Computed values

K2In2Se3 (C2/m, monoclinic)
functional: r²SCAN+rVV10
EFG tensor eigenvalue Vzz for In: -11.7 ×10²¹ V/m²
asymmetry parameter of the electric field gradient at In: 0.03
magnitude of e²qQ/h at the In site: 218 MHz
highest-frequency In NQR line: 36.3 MHz

CoSeO3·2H2O (P2_1/c, monoclinic)
functional: r²SCAN+U
EFG tensor eigenvalue Vzz for Co: 9.68 ×10²¹ V/m²
asymmetry parameter of the electric field gradient at Co: 0.40
magnitude of e²qQ/h at the Co site: 98.3 MHz
highest-frequency Co NQR line: 20.7 MHz
EFG tensor eigenvalue Vzz for Se: -35.0 ×10²¹ V/m²
asymmetry parameter of the electric field gradient at Se: 0.09

Na2BiNpO6 (P21/c)
functional: r²SCAN
EFG tensor eigenvalue Vzz for Na: -0.77 ×10²¹ V/m²
asymmetry parameter of the electric field gradient at Na: 0.20
magnitude of e²qQ/h at the Na site: 1.95 MHz
highest-frequency Na NQR line: 0.980 MHz
EFG tensor eigenvalue Vzz for Bi: -5.13 ×10²¹ V/m²
asymmetry parameter of the electric field gradient at Bi: 0.88

Ag2SnSeS2 (Cmc21)
functional: r²SCAN+rVV10
EFG tensor eigenvalue Vzz for S: 12.5 ×10²¹ V/m²
asymmetry parameter of the electric field gradient at S: 0.06
magnitude of e²qQ/h at the S site: 20.9 MHz
highest-frequency S NQR line: 10.5 MHz